ordered GaAs₀.₇₅P₀.₂₅ (P4̄3m) / r2SCAN meta-GGA / powder d 70.5 pm/V / largest d with pump and harmonic polarised alike 96.4 pm/V / refractive index 3.305 / Miller ratio 0.072 pm/V [observed: GaAs0.75P0.25 (alloy, F-43m): refractive index = 3.52 (polycrystal, at 780 nm, 300 K, Se- or Te-doped, n~1e18 cm-3)]
ordered Ba₀.₅Ca₀.₅TiO₃ (Amm2) / r2SCAN meta-GGA / powder d 12.3 pm/V / largest d with pump and harmonic polarised alike 14.7 pm/V / Miller ratio 0.220 pm/V
NbPtGa (F-43m) / r2SCAN meta-GGA / powder d 268 pm/V / largest d with pump and harmonic polarised alike 365 pm/V / refractive index 4.787 / Miller ratio 0.025 pm/V
Li₈N₂Se (I4₁md) / r2SCAN meta-GGA / powder d 1.84 pm/V / largest d with pump and harmonic polarised alike 4.41 pm/V / Miller ratio 0.029 pm/V